First-principles data

Compound & Symmetry & System & Theory & Remark & Result \\
\hline
Zr6GaAl & P-6m2 & neutral Zr vacancy (site 2 of 2), 24-atom cell, from the pure elements & DFT-r2SCAN & - & defect formation energy 1.88 eV \\
Cr2Ag2SbS6 & C2/m & - & LDA+U & - & largest on-site spin moment 3.014 Bohr magnetons \\
Cr12PdRh3 & Fm-3 & - & MS1 & - & D(E) averaged from about 0.4 eV below to about 0.4 eV above EF 1.304 states/eV per atom; energy relative to the composition-weighted average of Cr3Rh and Cr3Pd in their Pm-3n forms 0.532 meV/atom \\
Y4SiGeS2 & I-4m2 & (100) surface, 8.5 Å film & optB88-vdW & - & work function Φ 3.82 eV \\
Pt9AlSn2 & P4/mmm & Co-for-Pt substitution (site 3 of 4), 1 out of 36 & DFT-PBEsol & - & substitution energy E_sub 0.70 eV \\
Mg3Zn3SeO5 & R32 & - & DFT-PBEsol & - & volume 13.1 Å³/atom \\
Co2AuSe4 & I41/amd & Te substituting for Se, 1 in 16 & DFT-PBEsol & - & D(E) averaged from about 0.4 eV below to about 0.4 eV above EF 0.468 states/eV per atom \\
SnGe5 & P-3m1 & neutral Sn interstitial, 36-atom host supercell, Sn-rich regime & DFT (LDA) & doubtful: it includes the strain energy of another functional's geometry & defect formation energy 1.95 eV \\